* amorphous Si3N4 with surface densities of 4.3 NH2 and 4.3 NH per nm², reaction N-H* + TiI4 → N-TiI3* + HI, A = 1.16 nm², P = 10 Pa: transition-state theory on rev-vdW-DF2//r²SCAN+rVV10 (remark: not checked against measurements; its edge-sharing tetrahedra may be unusually reactive; one patch of a glass that a learned potential made; other bonds change too; the adsorbed by-product has given its proton to another atom; the slab has a lower form) −k_B d ln k_des/d(1/T) of the gaseous product at 250 °C 0.75 eV, log10 k_des (k_des in s⁻¹) for the gaseous product at 250 °C 8.6
* amorphous SiO2 surface with an OH density of 4.1 nm⁻², reaction Ru(chd)(CO)3 → Ru(chd)(CO)2* + CO (Ru(chd)(CO)3 = tricarbonyl(1,3-cyclohexadiene)ruthenium) at a full inhibitor layer of (dimethylamino)trimethylsilane (bound by SiMe3(NMe2) + H* → SiC3H9* + C2H7N; 2.8 per nm²), less one molecule per cell,, 1.45 nm² periodic slab model: ωB97M-V//r²SCAN+rVV10 (remark: not checked against measurements; one patch of a glass that a learned potential made; the slab has a lower form) ΔE‡ relative to the separated reactants 0.74 eV, E_a from the adsorbed state 1.50 eV, transition-state destabilization by the inhibitor (positive if raised), inhibited minus uninhibited surface at their respective best sites 0.15 eV
* Al2O3/SiO2/Si(001), mean line of the regular O atoms inside the amorphous SiO2 on the channel's upper face in a stack: PBEsol on HSE06 geometries (remark: one small model of the interface) SD of the initial-state O 1s CLS over atomic sites 0.19 eV
* Al (space group Fm-3m), A step (close-packed, with a square microfacet) on the (111) surface, unreconstructed, one layer high, from the vicinal (335) surface with terraces 9.0 Å wide: LDA on rescaled PBEsol geometries (remark: the same calculation in r2SCAN+rVV10 missed its lab check; not converged with the slab's thickness or the k-mesh) step formation energy E_step per unit cell along the step 253 meV, step line energy 89.8 meV/Å
* CH3Cl(ads) → CH3(ads) + Cl(ads) on NiAl(110) with mixed Al/Ni termination: optB88-vdW//rev-vdW-DF2 (remark: not checked against measurements) ΔE_r (each adsorbed species calculated separately) -0.72 eV
* bare Ru(0001) surface, triethylaluminium adsorbed on a full inhibitor layer of aniline (bound by aniline → C6H6N* + ½ H2; 1.9 per nm²), A = 1.57 nm², P = 10 Pa: transition-state theory on rev-vdW-DF2//r²SCAN+rVV10 (remark: not checked against measurements; with estimated vibrations) log10(θ) at adsorption-desorption equilibrium for the intact molecule, 250 °C, reactions ignored -0.2
* AlRu (space group Pm-3m, #221), (2 1 0) surface, unreconstructed stepped surface with (110) terraces, edge termination ranked second in stability by PBEsol at midpoint chemical potentials, minimum coordination number 8 (on Ru), Al-deficient by 0.5 atoms per period vs. bulk and terraces: PBEsol (remark: not checked against measurements) surface energy σ (chemical potentials midway between the pure elements' limits) 3.47 J/m2
* zinc-blende BAs, cobalt at the boron position: r²SCAN with HSE06 band edges (remark: this method missed its lab check) max. stable charge state q 1 e, minimum stable charge q_min -1 e
* formation of NiH(SiH3)(PF3)3 from Ni(PF3)3 and SiH4 by gas-phase oxidative addition: transition-state theory with Eckart tunneling on ωB97M-V//ωB97X-D3(BJ) (remark: this method missed its lab check on rates; part of the path wasn't followed, so the barrier may be higher; needs a change of spin, so may be far slower; may be far slower at low pressure; a path in another spin may be far faster) common logarithm of the high-pressure-limit reaction probability per collision at 100 °C on the triplet potential energy surface -28.9, common logarithm of the high-pressure-limit reaction probability per collision at 200 °C on the triplet potential energy surface -23.4, common logarithm of the high-pressure-limit reaction probability per collision at 300 °C on the triplet potential energy surface -19.9, common logarithm of the high-pressure-limit reaction probability per collision at 400 °C on the triplet potential energy surface -17.3
* the gas-phase dissociation AlMe(nBu)⁻ → AlMe + nBu⁻: ωB97M-V//ωB97X-D3(BJ) (remark: not checked against measurements) D(0 K) 2.60 eV
* Ge-I, rhodium substitutional, net magnetization 0 μB (q = +1), 1 μB (q = 0): DD-r²SCAN (remark: such values missed their lab check) emission FWHM at 0 K for hole capture in charge state 0 0.08 eV
* unsupported (112) nanosheet comprising 8 cationic layers of t-HfO2 (P42/nmc), orientation referred to a 3.6 Å × 3.6 Å × 5.2 Å cell, in-plane strain ε_xx = ε_yy = -1.5%, uncovered faces: r²SCAN+rVV10 (remark: not checked against measurements; it may have no barrier to the lower form; only metastable) surface stress component parallel to the 4.97 Å lattice vector (positive = tensile) -2.16 N/m, surface stress τ transverse to the 4.97 Å unit-cell edge (τ > 0 tensile) 8.64 N/m, magnitude of the surface shear stress along the 4.97 Å cell edge 0.20 N/m
* ZnGaInO4 (space group P2/m, #10), nitrogen–aluminum defect pair (N(O)–Al(Ga)), Ga and Zn ordered in rows, charge +2, spin 1/2, on the O site with 2 Ga and 2 Zn at a mean 1.99 Å, about Cs symmetry, nucleus: O with 2 Ga at 1.86 to 1.93 Å and 1 Zn at 2.06 Å, 3.09 Å from the atom with the most spin, mean of 2 alike: PBEsol on HSE06 geometries ¹⁷O isotropic hyperfine coupling constant -4.43 MHz, electron–nuclear dipolar coupling constant T for ¹⁷O (A∥ = A_iso + 2T) -2.75 MHz, nuclear quadrupole coupling constant of ¹⁷O 3.80 MHz, spin-up minus spin-down electron count in the atom's Voronoi cell 0.016 electrons
* amorphous Ga2O3, Ga atom (bonded to 4 O; 1.94 Å from the defect) at an O vacancy (charge 0; the missing O was bonded to 3 Ga; nearest metals Ga at 1.6 Å, Ga at 1.6 Å, Ga at 1.9 Å, Ga at 3.4 Å and Ga at 3.5 Å): r2SCAN (remark: not checked against measurements; a learned potential made the glass; with the core hole its sign may differ) initial-state contribution to the Ga 1s binding energy shift from the average over Ga atoms in the defect-free film 0.81 eV, initial-state chemical shift of the Ga 1s XPS binding energy from the same atom's defect-free value 0.59 eV
* Ti (space group P6_3/mmc, #194), randomly located carbon interstitial defects (C_i), 3.1 defects per 100 lattice sites: PBEsol N(E_F) 0.85 states/(eV atom)
* gas-phase dissociative electron attachment e⁻ + TeMeCl → TeMe⁻ + Cl: CCSD(T)//ωB97X-D3(BJ) (remark: not checked against measurements) thermochemical threshold E_th(0 K) 0.92 eV
* aqueous half-reaction [Cu(C2H3O2)(H2O)5]⁺ + e⁻ ⇌ [Cu(C2H3O2)(H2O)] + 4 H2O, ligand, in any protonation state: acetate: ωB97M-V/SMD//B3LYP-D4 with 12 explicit outer waters (remark: the method's mean absolute error on like measurements is 0.19 V) standard-state reduction potential referenced to SHE 0.17 V
* Cu4Nb5Si4 (space group I4/m, #87), DFT-r2SCAN optimised crystal structure: HSE06 ⟨v_F⟩ 4.44 ×10⁵ m/s
* the aqueous equilibrium [Cu(H2O)6]²⁺ + C3H3N2⁻ ⇌ [Cu(C3H4N2)(OH)(H2O)3]⁺ + 2 H2O, ligand, in any protonation state: pyrazole: r²SCAN-D4/SMD//B3LYP-D4 with no outer waters (remark: the same calculation in ωB97M-V/SMD missed its lab check; the method's mean absolute error on like measurements is 8.8 log units) log stability constant (log₁₀ K) at 25 °C 20.8
* Bi-substituted m-phase HfO2 (P21/c) with a Bi cation fraction of 12.5% and a compensating O-vacancy fraction of 3.12%, unstressed, disorder represented by a single Hf28Bi4O62 quasirandom cell: PBEsol (remark: not checked against measurements) shortest edge length of the pseudo-cubic unit cell 5.177 Å, second-longest pseudocubic lattice parameter 5.193 Å, longest pseudocubic lattice constant 5.382 Å
* hexagonal GaN, bismuth at the gallium position, electrically neutral: r2SCAN on-site IFC of Bi (softest axis) 18.3 eV/Å², on-site IFC of Bi (intermediate axis) 18.9 eV/Å², on-site force constant of Bi along the stiffest direction 18.9 eV/Å²
* EtNH2 adsorbed on Si(100)-(2×1), with one H on each dimer atom, 0.85 intact molecules per nm²: HSE06-D3//r²SCAN+rVV10 (remark: not checked against measurements) E_ads (negative for stable adsorption) -0.35 eV
* dissociation of adsorbed Al(N(CH3)2)(CH3) into adsorbed Al(N(CH3)2) and CH3 on Al-terminated Al3Ta(110): harmonic transition-state theory on rev-vdW-DF2 (remark: this method missed its lab check on barriers) base-10 logarithm of the forward reaction rate constant in s⁻¹ at 200 °C 1.0, base-10 logarithm of the forward reaction rate constant in s⁻¹ at 300 °C 3.0, base-10 logarithm of the forward reaction rate constant in s⁻¹ at 400 °C 4.3, log10 of the site-normalized backward rate constant in s⁻¹ at unit coverages, 300 °C 10.2
* InCu4Ca (space group F-43m, #216), DFT-r2SCAN optimised crystal structure: HSE06 + Boltzmann transport with a constant mean free path (remark: not checked against measurements) orbital contribution to the transverse MR ratio (3-axis avg., B·λ = 100 T·nm) 1.0 %, orbital contribution to the transverse MR ratio (3-axis avg., B·λ = 1000 T·nm) 35 %, orbital Δρ/ρ (B ∥ I, three-axis average, Bℓ = 100 T nm) 0.66 %, orbital Δρ/ρ (B ∥ I, three-axis average, Bℓ = 1000 T nm) 18 %